Task: estimate the PBEsol result for Cr₂ScGe₂ (space group I4/mmm).
Answer: net moment 0.00 μB per atom

Q: What does HSE06 give for MnCdOS (space group Pmmn) (udud magnetic order)?
A: The largest spin moment on one atom is 4.312 μB.

Task: estimate the r2SCAN result for BaNbP2 (space group R-3m).
Answer: volume 22.6 Å³ per atom

Q: What does HSE06 give for Ge₂SnS₃ (space group P3̄m1) (remark: doubtful: it includes the strain energy of another functional's geometry)?
A: The energy of formation is -0.17 eV per atom.

Q: What does AM05 give for NbRb₂Br₆ (space group Fm3̄m)?
A: The density of states within about 0.2 eV of the Fermi level is 1.092 states/eV per atom, the shear modulus (Hill average) is 5.35 GPa, the Young's modulus (Hill average) is 13.67 GPa, the elastic constant C11 is 14.94 GPa, the elastic constant C12 is 7.85 GPa and the elastic constant C44 is 7.06 GPa.

Task: estimate the rev-vdW-DF2 result for VWTa₂Te₈ (space group P3m1).
Answer: spin polarisation near the Fermi level -5.54 % and largest spin moment on one atom 0.892 μB

Q: What does HSE06+D3 give for Bi2Sb2STe5 (space group R3m) (+1% uniaxial strain along [11-20])?
A: The lattice constant c is 60.79 Å, the density is 6.915 g/cm³, the mean distance to the nearest neighbour is 2.977 Å, the shortest distance from Bi to its first shell of neighbours is 2.752 Å, the longest distance from Bi to its first shell of neighbours is 3.208 Å and the mean transverse strain is -0.335 %.

Task: estimate the SevenNet-l3i5+D3(BJ) (machine-learned potential) result for Y₂Sr₂O₅ (space group P4/mmm) (remark: without LO-TO splitting).
Answer: top optical phonon 686 cm⁻¹